Simulation summary

| crystal | case | method | remark | result |
|---|---|---|---|---|
| the reaction Al(C2H5)2* → Al(C2H5)* + C2H5* on Al/Ru-terminated RuAl(110) | - | optB88-vdW//rev-vdW-DF2 | the same calculation in rev-vdW-DF2 missed its lab check | E$_{TS}$ − E$_{IS}$, with the adsorbed reactant as initial state 0.01 eV |
| surface reaction SiH$_{2}$I$_{2}$(ad) → SiH$_{2}$I(ad) + I(ad) on the Si termination of tetragonal WSi$_{2}$(112) in the presence of preadsorbed Si (14.5 atoms per nm²) | cell cross-section 1.24 nm^2 | r2SCAN+rVV10//rev-vdW-DF2 | the same calculation in rev-vdW-DF2 missed its lab check on clean surfaces' barriers; the surface itself rearranges; the layer rearranges into a lower form than its reference; an adsorbed state may be short-lived; the barrier may be far too high, as the path may not begin at the reactant's lowest pose; the search may have missed a lower arrangement of the layer | E$_{TS}$ − E$_{IS}$, with the adsorbed reactant as initial state 0.40 eV |
| reaction Rh(C2H4)2(acac)* → Rh(CH3C(O)CHC(CH2)O)(C2H4)2* + H* on Rh(211) precovered with 7.9 O per nm² | 1.78 nm² cell, acac: acetylacetonate | RPBE//rev-vdW-DF2 | the surface itself rearranges; the reactant is unbound in this method, so this means little | E$_{TS}$ − E$_{IS}$, with the adsorbed reactant as initial state 1.91 eV |
| Si$_{2}$Cl$_{6}$* → 2 SiCl$_{3}$* on Si-terminated tetragonal MoSi$_{2}$(112) with 6.5 Cl/nm² preadsorbed | cell cross-section 1.24 nm^2 | RPBE//rev-vdW-DF2 | the surface itself rearranges; the layer rearranges into a higher form than its reference, and a lower one may exist; may include a further rebuilding of the surface; a lower path, on which other bonds change too, may exist; the reactant is unbound in this method, so this means little | E$_{TS}$ − E$_{IS}$, with the adsorbed reactant as initial state 5.54 eV |
| CH$_{3}$OH* dissociation to CH$_{3}$O* + H* on CH$_{3}$/Ru(0001) with 5.9 CH$_{3}$ species/nm² | cell cross-section 1.02 nm^2 | optB88-vdW//rev-vdW-DF2 | the same calculation in rev-vdW-DF2 missed its lab check on clean surfaces' barriers | E$_{TS}$ − E$_{IS}$, with the adsorbed reactant as initial state 0.58 eV; E$_{a}$ of the reverse step, with the products adsorbed apart as the reference 1.18 eV; coverage-induced shift of the transition-state energy from its clean-surface value, both relative to the gas phase -0.05 eV |
| Si$_{2}$H$_{6}$(a) → SiH$_{3}$SiH$_{2}$(a) + H(a) on the Mo(110) surface with a preadsorbed iodine density of 6.2 atoms/nm² | cell cross-section 1.12 nm^2 | rev-vdW-DF2 | this method missed its lab check on clean surfaces' barriers; it may split as it lands; the saddle is mainly another motion than the bond's breaking; a reactant or product has no intact minimum | E$_{TS}$ − E$_{IS}$, with the adsorbed reactant as initial state 0.08 eV |
| SiH$_{2}$Cl$_{2}$(ads) → SiHCl$_{2}$(ads) + H(ads) on Si-terminated CoSi$_{2}$(111), acac-precovered at 3.4 nm⁻² | 1.49 nm² cell, acac: acetylacetonate | RPBE//rev-vdW-DF2 | the surface itself rearranges; the layer rearranges into a lower form than its reference; an adsorbed state may be short-lived; the layer has a lower arrangement that the search missed; counts from the reactant's rearranged layer; the top may be too high, as its layer is in a higher form than the reactant's; the reactant is unbound in this method, so this means little | E$_{TS}$ − E$_{IS}$, with the adsorbed reactant as initial state 2.23 eV |
| the reaction CH3OH* → CH2OH* + H* on Ir(111) precovered with 7.8 CO per nm² | 1.03 nm² cell | rev-vdW-DF2 | this method missed its lab check on clean surfaces' barriers; the layer rearranges into a higher form than its reference, and a lower one may exist | E$_{TS}$ − E$_{IS}$, with the adsorbed reactant as initial state 1.00 eV; E$_{a}$ of the reverse step, with the products adsorbed apart as the reference 0.99 eV; energy of the activated complex relative to the reactant in the gas phase 0.59 eV; coverage-induced shift of the transition-state energy from its clean-surface value, both relative to the gas phase 0.58 eV |
| the reaction Si3H8* → SiH3SiHSiH3* + H* on Si-terminated NiSi2(111) precovered with 5.2 CH2CHCH2 per nm² | 1.15 nm² cell | rev-vdW-DF2 | this method missed its lab check on clean surfaces' barriers; the surface itself rearranges; the layer has a lower arrangement that the search missed; the layer rearranges into a lower form than its reference; the search may have missed a lower arrangement of the layer; the barrier may be too low, as DFT didn't follow the whole path | E$_{TS}$ − E$_{IS}$, with the adsorbed reactant as initial state 1.44 eV; E$_{a}$ of the reverse step, with the products adsorbed apart as the reference 1.09 eV |
| the reaction Al(N(CH3)2)(dmap)* → Al(N(CH3)2)* + dmap* on Al-terminated NiAl(100) | dmap: 1-dimethylamino-2-propoxide | r2SCAN+rVV10//rev-vdW-DF2 | the same calculation in rev-vdW-DF2 missed its lab check; only an estimate, as no saddle converged | E$_{TS}$ − E$_{IS}$, with the adsorbed reactant as initial state 1.16 eV |
| the reaction cyclo[CH2CH2CH2CH2CH2]* → cyclo[CH2CH2CH2CH2CH]* + H* on Al-terminated Ni2Al3(10-11) | - | rev-vdW-DF2 | this method missed its lab check | E$_{TS}$ − E$_{IS}$, with the adsorbed reactant as initial state 0.96 eV; energy of the activated complex relative to the reactant in the gas phase 0.54 eV |
| reaction Ti(CH3)Cl3* → TiCl3* + CH3* on Al-terminated γ-TiAl(110) precovered with 8.8 H per nm² | cell cross-section 1.37 nm^2 | rev-vdW-DF2 | this method missed its lab check on clean surfaces' barriers | E$_{TS}$ − E$_{IS}$, with the adsorbed reactant as initial state 0.84 eV; energy of the activated complex relative to the reactant in the gas phase -1.58 eV; coverage-induced shift of the transition-state energy from its clean-surface value, both relative to the gas phase 0.08 eV |
| the reaction Si(CH3)2(CHCH2)* → Si(CH3)(CHCH2)* + CH3* on Al/Cu-terminated η2-CuAl(001) (axes b < c < a) | - | r2SCAN+rVV10//rev-vdW-DF2 | the same calculation in rev-vdW-DF2 missed its lab check; the saddle has no imaginary mode on a rigid slab; the surface itself rearranges | E$_{TS}$ − E$_{IS}$, with the adsorbed reactant as initial state 1.28 eV |
| the reaction SiCl4* → SiCl3* + Cl* on Si-terminated Mo3Si(110) precovered with 3.7 N(CH3)2 per nm² | 1.35 nm² cell | optB88-vdW//rev-vdW-DF2 | the same calculation in rev-vdW-DF2 missed its lab check on clean surfaces' barriers; the search may have missed a lower arrangement of the layer; DFT didn't follow the whole path | E$_{TS}$ − E$_{IS}$, with the adsorbed reactant as initial state 1.12 eV; energy of the activated complex relative to the reactant in the gas phase 0.68 eV |
| HF* → F* + H* bond scission on Al-terminated Al$_{3}$Ti (110) pre-covered with 15.0 F nm⁻² | cell cross-section 1.4 nm^2 | optB88-vdW//rev-vdW-DF2 | the same calculation in rev-vdW-DF2 missed its lab check on clean surfaces' barriers; the surface itself rearranges; the layer rearranges into a lower form than its reference; the layer has a lower arrangement that the search missed; the barrier may be too high, as the path starts above the reactants' lowest state; counts from the reactant's rearranged layer; the top may be too high, as its layer is in a higher form than the reactant's; may include a further rebuilding of the surface; a lower path, on which other bonds change too, may exist; the saddle is mainly another motion than the bond's breaking | E$_{TS}$ − E$_{IS}$, with the adsorbed reactant as initial state 1.56 eV |
| N(CH$_{3}$)$_{2}$ ligand loss, Al(N(CH$_{3}$)$_{2}$)3* → Al(N(CH$_{3}$)$_{2}$)2* + N(CH$_{3}$)$_{2}$*, on the Al/Sc-terminated Al$_{3}$Sc(111) surface carrying 5.4 preadsorbed I atoms per nm² | cell cross-section 2.03 nm^2 | rev-vdW-DF2 | this method missed its lab check on clean surfaces' barriers; the surface itself rearranges | E$_{TS}$ − E$_{IS}$, with the adsorbed reactant as initial state 1.05 eV |